At the r²SCAN+rVV10 level, perovskite-phase BaTiO3 with Na occupying 4 of the Ba sites and Ta occupying 4 of the Ti sites in 8 formula units (one quasi-random cell, stress-free, space group Cc) (remark: not checked against measurements) shows a CN_eff(Na) of 10.6, a maximum Na displacement from the ideal position of 0.32 Å, a mean bond distance around Ti of 1.944 Å, a minimum first-shell bond length R_min of Ti of 1.783 Å, a CN_eff(Ti) of 5.2 and a maximum Ti displacement from the ideal position of 0.19 Å. At the r²SCAN+rVV10 level, perovskite-phase SrTiO3 with Na occupying 4 of the Sr sites and Ta occupying 4 of the Ti sites in 8 formula units (one quasi-random cell, stress-free, space group P1) (remark: not checked against measurements) shows a CN_eff(Na) of 8.6, a maximum Na displacement from the ideal position of 0.39 Å, a mean bond distance around Ti of 1.941 Å, a minimum first-shell bond length R_min of Ti of 1.796 Å, a CN_eff(Ti) of 5.5 and a maximum Ti displacement from the ideal position of 0.20 Å.